First-principles data

Task: estimate the r2SCAN+U result for monoclinic BiFe₂O₆Sb in Cm, monoclinic.
Answer: net magnetic moment 0.00 μB per atom

Task: estimate the r2SCAN+rVV10 result for triclinic bismuth tin chloride (BiSnCl₅) in P1̄, triclinic.
Answer: calculated band gap 2.80 eV